DFT results

- unmodified copper (100), ordered monolayer of the carboxylic acid C11H5F17O2 (R-COOH → RCOO* + ½ H2, R = 1H,1H,2H,2H-perfluorodecyl), molecules packed at 2.25 per nm², 1 to a cell: rev-vdW-DF2 (remark: not checked against measurements) reaction energy per molecule relative to the uncoated surface and gas-phase molecules (negative = favorable) -1.53 eV, area-normalized reaction energy with respect to the uncoated substrate and the vapor (negative values favorable) -3.4 eV/nm², work function of the surface without the monolayer 4.81 eV
- bare (0001) surface of α-Al2O3, ordered monolayer of the phosphonic acid C10H6F17O3P (R-PO(OH)2 → RPO3H* + H*, R = 1H,1H,2H,2H-perfluorodecyl, H* on a surface anion), molecules packed at 3.41 per nm², 2 to a cell: BEEF-vdW on rev-vdW-DF2 geometries (remark: not checked against measurements; protons moved, so the layer isn't quite the equation's product; includes a rearrangement of the surface) reaction energy per molecule relative to the uncoated surface and gas-phase molecules (negative = favorable) -3.73 eV
- unmodified tungsten (110), ordered monolayer of the phosphonic acid C12H27O3P (R-PO(OH)2 → RPO3* + H2, R = dodecyl), molecules packed at 4.04 per nm², 2 to a cell: r2SCAN+rVV10 on rev-vdW-DF2 geometries (remark: not checked against measurements) reaction energy per molecule relative to the uncoated surface and gas-phase molecules (negative = favorable) -4.50 eV, work function of the surface without the monolayer 5.02 eV
- 2×1 reconstruction of Si(100) with one H at each end of every dimer, ordered monolayer of the alkene C12H7F17 (Si-H* + R-CH=CH2 → Si-CH2CH2R*, R = 1H,1H,2H,2H-perfluorodecyl), molecules packed at 3.38 per nm², 2 to a cell: r2SCAN+rVV10 on rev-vdW-DF2 geometries (remark: not checked against measurements) reaction energy per molecule relative to the uncoated surface and gas-phase molecules (negative = favorable) -2.36 eV
- clean monoclinic ZrO2(-111), ordered monolayer of the sulfonic acid C12H26O3S (R-SO3H → RSO3* + H*, R = dodecyl, H* on a surface anion), molecules packed at 2.25 per nm², 1 to a cell: optB88-vdW on rev-vdW-DF2 geometries (remark: not checked against measurements) reaction energy per molecule relative to the uncoated surface and gas-phase molecules (negative = favorable) -4.39 eV
- bare Au(111), ordered monolayer of the thiol C2H6S (R-SH → RS* + ½ H2, R = ethyl), 3.92 molecules per nm², 2 per cell: optB88-vdW on rev-vdW-DF2 geometries (remark: not checked against measurements; without the metal adatoms that real thiolates bind; without the herringbone reconstruction) reaction energy per molecule relative to the uncoated surface and gas-phase molecules (negative = favorable) -0.67 eV
- clean monoclinic HfO2(001), ordered monolayer of the phosphonic acid C18H39O3P (R-PO(OH)2 → RPO3H* + H*, R = octadecyl, H* on a surface anion), molecules packed at 2.53 per nm², 2 to a cell: optB88-vdW on rev-vdW-DF2 geometries (remark: not checked against measurements; protons moved, so the layer isn't quite the equation's product; includes a rearrangement of the surface) reaction energy per molecule relative to the uncoated surface and gas-phase molecules (negative = favorable) -5.76 eV
- unmodified molybdenum (110), ordered monolayer of the phosphonic acid C6H6F9O3P (R-PO(OH)2 → RPO3H* + ½ H2, R = 1H,1H,2H,2H-perfluorohexyl), molecules packed at 2.38 per nm², 1 to a cell: rev-vdW-DF2 (remark: not checked against measurements) reaction energy per molecule relative to the uncoated surface and gas-phase molecules (negative = favorable) -3.11 eV, area-normalized reaction energy with respect to the uncoated substrate and the vapor (negative values favorable) -7.4 eV/nm², work function of the surface without the monolayer 4.83 eV
- bare Ru(0001), ordered monolayer of the alcohol C12H26O (R-OH → RO* + ½ H2, R = dodecyl), 3.97 molecules per nm², 1 per cell: BEEF-vdW on rev-vdW-DF2 geometries (remark: not checked against measurements) reaction energy per molecule relative to the uncoated surface and gas-phase molecules (negative = favorable) -1.27 eV, work function of the surface without the monolayer 5.23 eV
- bare monoclinic WO3(001), ordered monolayer of the phosphonic acid C12H11O3P (R-PO(OH)2 → RPO3H* + H*, R = biphenyl-4-yl, H* on a surface anion), 1.84 molecules per nm², 1 per cell: r2SCAN+rVV10 on rev-vdW-DF2 geometries (remark: not checked against measurements; protons moved, so the layer isn't quite the equation's product) reaction energy per molecule relative to the uncoated surface and gas-phase molecules (negative = favorable) -2.60 eV
- unmodified tantalum (110), ordered monolayer of the thiol C12H26S (R-SH → RS* + ½ H2, R = dodecyl), molecules packed at 3.72 per nm², 2 to a cell: BEEF-vdW on rev-vdW-DF2 geometries (remark: not checked against measurements) reaction energy per molecule relative to the uncoated surface and gas-phase molecules (negative = favorable) -3.31 eV, work function of the surface without the monolayer 5.01 eV
- bare rutile SnO2(110), ordered monolayer of the thiol C4H10S (R-SH → RS* + H*, R = butyl, H* on a surface anion), molecules packed at 2.33 per nm², 1 to a cell: rev-vdW-DF2 (remark: not checked against measurements; sensitive to the slab's thickness) reaction energy per molecule relative to the uncoated surface and gas-phase molecules (negative = favorable) -2.26 eV, area-normalized reaction energy with respect to the uncoated substrate and the vapor (negative values favorable) -5.3 eV/nm²
- bare (101) surface of anatase TiO2, ordered monolayer of the thiol C12H23F3S (R-SH → RS* + H*, R = 12,12,12-trifluorododecyl, H* on a surface anion), molecules packed at 2.58 per nm², 1 to a cell: r2SCAN+rVV10 on rev-vdW-DF2 geometries (remark: not checked against measurements; protons moved, so the layer isn't quite the equation's product) reaction energy per molecule relative to the uncoated surface and gas-phase molecules (negative = favorable) -1.93 eV
- clean (100) facet of TiN, ordered monolayer of the amine C6H7N (R-NH2 → RNH2*, R = phenyl), molecules packed at 3.74 per nm², 1 to a cell: optB88-vdW on rev-vdW-DF2 geometries (remark: not checked against measurements) reaction energy per molecule relative to the uncoated surface and gas-phase molecules (negative = favorable) -1.29 eV
- bare Cu2O(111), ordered monolayer of the amine C6H7N (R-NH2 → RNH2*, R = phenyl), 4.84 molecules per nm², 3 per cell: optB88-vdW on rev-vdW-DF2 geometries (remark: not checked against measurements; a non-stoichiometric surface may be more stable; not every molecule is bonded to the surface; includes a rearrangement of the surface) reaction energy per molecule relative to the uncoated surface and gas-phase molecules (negative = favorable) -1.52 eV